Calculated properties

r2SCAN-D4//ωB97X-D3(BJ) run on gas-phase F⁺ formation via e⁻ + CF3CF=CHF → F⁺ + CHFCFCF2 + 2e⁻, parent molecule: (Z)-1,2,3,3,3-pentafluoropropene finished: thermochemical threshold energy at 0 K = 22.33 eV
LC-ωPBE-D3(BJ)/SMD//B3LYP-D4 run on Si-N bond scission by aqueous H3PO4 in Si(OH)2F-NHSiH3 (a model cluster for Si3N4), explicit solvation by 3 further H2O, 1 mol dm⁻³ etchant, by an associative mechanism (remark: this method missed its lab check; ωB97M-V's Si-N barriers are far below those from measured etch rates) finished: Gibbs energy barrier at 25 °C (largest rise from the reactants or any minimum reached first) = 30.9 kJ/mol, log10 of the Eyring rate per bond in s⁻¹ (25 °C, 1 mol/L of etchant) = 7.4
LAK + Landauer transport run on Σ3 (111)[1-10] symmetric tilt grain boundary in rock-salt TiC (remark: the same calculation in r2SCAN missed its lab check on pure metals' clean boundaries) finished: specific resistance = 4.27 fΩ m², mean electron reflection probability = 59.0 %, Landauer conductance per area = 0.1383 ×10¹⁵ S/m²
DD-r2SCAN run on wurtzite GaN (P63mc), Tc on Ga's site, net spin 2 μB at charge +2 and 1 μB at charge +1 (remark: such values missed their lab check) finished: emission width at 0 K (electron capture at charge +2) = 0.40 eV, emission width at 0 K (hole capture at charge +1) = 0.40 eV
HSE06 hybrid DFT run on InGaZnO4 (P2/m), vacancy of In, Ga and Zn ordered in rows, charge 0, spin 1/2, on the In site with 6 O at a mean 2.19 Å, about C1 symmetry, nucleus: O with 1 O at 1.31 Å and 1 In at 2.41 Å, part of the defect and with the most spin (remark: the state is in doubt; the sign means little, as η is near 1) finished: quadrupole coupling eQVzz/h of ¹⁷O = -14.0 MHz, field-gradient asymmetry η = 0.97
ωB97M-V/C-PCM//B3LYP-D4 with no outer waters run on the aqueous equilibrium [Ru(C6H4O2)(H2O)4]⁺ + C6H4O2²⁻ ⇌ [Ru(C6H4O2)2(H2O)2]⁻ + 2 H2O, ligand, in any protonation state: catecholate (remark: the same calculation in ωB97M-V/SMD missed its lab check) finished: log10 of the binding constant at 25 °C = 42.7
PBE0-D3(BJ)/SMD//B3LYP-D4 run on hydrolysis of the Si–Cl bond of Si(OH)3-Cl in water, in neat water with 3 additional explicit waters, associative route (remark: this method missed its lab check) finished: Gibbs energy barrier at 25 °C (largest rise from the reactants or any minimum reached first) = 43.1 kJ/mol, log10 of the Eyring rate per bond in s⁻¹ (25 °C, in pure water) = 5.2
RPBE ΔSCF on r2SCAN+rVV10 geometries run on clean (0001) surface of ruthenium, N atom (bonded to H and 2 Si) of intact adsorbed SiMe3(NHSiMe3), 0.99 nm⁻² coverage (remark: its lab check passed, but had no case like this; at best metastable, as a reacted form is lower) finished: core-level N 1s binding energy (from the Fermi level, calibrated to one measured line) = 397.41 eV
r2SCAN meta-GGA run on amorphous In-Ga-Zn oxide (In:Ga:Zn = 10:1:1), O atom (bonded to 3 In and 1 Zn; 2.82 Å from the defect) at interstitial H (charge -1; as a hydroxyl; nearest metals Zn at 2.3 Å, Ga at 2.4 Å, In at 2.6 Å, In at 2.6 Å and In at 2.9 Å) (remark: such values missed their lab check; a learned potential made the glass; it may ionize in a larger cell; metals trap two of the electrons, and in HSE06 such forms are almost never as stable as charge +1; includes a lasting rearrangement of the glass) finished: quadrupole coupling C_Q of ¹⁷O = 2.59 MHz, field-gradient asymmetry η = 0.48
r2SCAN on r2SCAN+rVV10 geometries run on (001)-oriented anatase TiO2 after surface hydroxylation (4.7 × 10¹⁴ terminal OH groups/cm²), surface Ti atom (bonded to 4 O, and to N of the adsorbate; 1.5 Å below the adsorbate-free surface's top heavy atom) beside the adsorbed product of the step OH* + aniline → NHPh* + H2O, 0.78 nm⁻² coverage (remark: the real surface's full reconstruction is left out; the product may have lower forms) finished: Bader charge of Ti (ground state) = 2.22 e, Bader charge of Ti (with the core hole, counting its charge) = 1.97 e
r2SCAN meta-GGA run on B2 ScZn (Pm-3m), r2SCAN structure finished: mean Fermi velocity = 4.90 ×10⁵ m/s
optB86b-vdW on r2SCAN geometries run on tetragonal AlTiN2 (I4_1/amd, tetragonal), silicon interstitial, chemically ordered alloy (remark: not checked against measurements; a lower, disordered structure isn't counted) finished: solution energy (against bulk Si) = 8.91 eV